DFT results

When Cu3Ir [P4/nmm] is calculated with PET-OMat-S (machine-learned potential) (remark: without LO-TO splitting), the highest-frequency Γ mode without LO–TO splitting is 242 cm-1.
When CdHg5Te6 [P31m] is calculated with PET-OMAD-S (machine-learned potential), the isotropic shear modulus μ (Hill approximation) is 10.64 GPa, the Hill Young's modulus E_H is 29.22 GPa, the largest normal-mode wavenumber at the simulation cell's Brillouin-zone center is 146.2 cm-1, the CdTe–HgTe mixing energy (P63mc endmembers as reference) is 1.934 meV per atom, the Voigt-Reuss-Hill Poisson ratio ν_VRH is 0.373 and the speed of sound (longitudinal, polycrystalline) is 2.643 km/s.
We ran r2SCAN+rVV10 on FeGeO3 clinopyroxene(001) surface [C2/c] (7.5 Å film) (remark: doubtful: it includes the strain energy of another functional's geometry) and found that its surface energy γ is 1.48 J/m².
When Sc substituting for Sr (site 1 of 2) in alpha-SrSiO3 [C2/c] (1 in 6) is calculated with MACE-MPA-0 (machine-learned potential), the ΔE_sub is 1.11 eV.